Simulation summary

[DFT (r2SCAN)] ScPd2In2 (P-3m1), neutral antisite Sc on the In sublattice, vs. pure elements, 30 atoms/cell: formation energy = -0.16 eV